Calculated properties

Task: estimate the r2SCAN meta-GGA result for a Ga atom (neighbours O at 1.77, 1.82 and 1.92 Å; nearest metal In at 2.65 Å; 3.15 Å from the defect) with the most spin in its sphere at an O vacancy holding one H (charge 0; as H on metal; the missing O was bonded to 1 In and 2 Zn; nearest metals Zn at 1.7 Å, Zn at 2.0 Å, In at 2.3 Å, Zn at 3.0 Å and Zn at 3.1 Å) in amorphous multicomponent oxide with In, Ga and Zn cations in a mole ratio of 1:1:2 (remark: not checked against measurements; a learned potential made the glass; this method's Ga and In couplings were 30 to 70% too small in two measured radicals; the isotropic part lacks core polarization; this form is never the stable one in HSE06).
Answer: Ga-69 isotropic HFCC 1196 MHz, principal value of A(⁶⁹Ga) with the smallest magnitude 1125 MHz, intermediate-magnitude principal value of the ⁶⁹Ga hyperfine tensor 1131 MHz and principal ⁶⁹Ga HFCC (largest in magnitude) 1332 MHz

Q: What does LAK on r²SCAN geometries give for a Ga atom (neighbours O at 1.83, 1.87, 1.90 and 1.99 Å; nearest metal Ga at 2.92 Å; 2.13 Å from the defect) at an O vacancy (charge +1; the missing O was bonded to 3 Ga; nearest metals Ga at 1.9 Å, Ga at 2.1 Å, Ga at 2.9 Å, Ga at 3.0 Å and Zn at 3.5 Å) in amorphous Ga-Zn oxide (Ga:Zn = 5:1) (remark: not checked against measurements; a learned potential made the glass; the isotropic part lacks core polarization; this form is never the stable one in HSE06)?
A: The Ga-69 isotropic HFCC is 254 MHz, the principal value of A(⁶⁹Ga) with the smallest magnitude is 234 MHz, the intermediate-magnitude principal value of the ⁶⁹Ga hyperfine tensor is 236 MHz and the principal ⁶⁹Ga HFCC (largest in magnitude) is 292 MHz.